Calculated properties

Task: estimate the PBEsol result for ZrFe5 (space group F-43m, #216).
Answer: elastic Debye temperature 469.0 K

Q: What does PBEsol give for CuSnAsSb (space group R3m, #160)?
A: The elastic Debye temperature is 163.8 K.

Task: estimate the vdW-DF3-opt2 result for KLiMgTe2 (space group P3m1).
Answer: elastic Debye temperature 215.2 K

Q: What does r2SCAN give for MgCd4Te5 (space group I-4, #82)?
A: The elastic Debye temperature is 166.0 K.